Crystal  Space group  Case  Method  Remark  Result
interstitial B near the interface of amorphous HfO2 on amorphous In3GaZn2O8  -  0.7 Å into the amorphous HfO2 from interface 2  DFT (r2SCAN)  one site in one model; shallow levels aren't counted  most stable charge state over the full E_F range of the a-In₃GaZn₂O₈ bandgap 3 e
wurtzite AlN with Mg on 8.33% of the cation sites and Si on 8.33% of the cation sites  -  (0001) film at -3% biaxial strain, one quasi-random Al40Mg4Si4N48 cell, uniform polarization reversal through the layered hexagonal structure  r2SCAN+rVV10  -  average displacement of the anions with respect to the cations 1.282 angstrom; effective anion charge averaged over the switching path -2.91 e
monoclinic HfO₂  No. 14  complex formed by a substitutional lanthanum impurity at the hafnium site and a substitutional lanthanum impurity at the hafnium site (LaHf–LaHf), charge -1, spin 1/2, about C1 symmetry, nucleus: Hf with 7 O at 2.05 to 2.24 Å, 2.15 Å from the atom with the most spin  r2SCAN on HSE06 geometries  this charge is never the stable one  Voronoi spin population of the atom -0.013 electrons
Mo₃Si  No. 223  In solute, chemical potentials bounded by the elemental phases or spontaneous vacancy formation, competing compounds not considered  optB86b-vdW on r2SCAN geometries  not checked against measurements  equilibrium interstitial diffusion activation energy Q in the Mo-rich limit, measured from its lowest-energy site 9.49 eV; equilibrium interstitial diffusion activation energy Q in the Si-rich limit, measured from its lowest-energy site 8.27 eV